Calculations on a neutral O vacancy defect (Vac_O) (site 1 of 3) in monoclinic La₆CO₅ (C2/m) (36-atom cell, from the pure elements) with PBEsol yield a defect formation energy of 6.46 eV. Calculations on W-site Au (Au_W) in tetragonal WGe₂ (I4/mmm) (1 in 9) with PBEsol yield a substitution energy of 2.10 eV.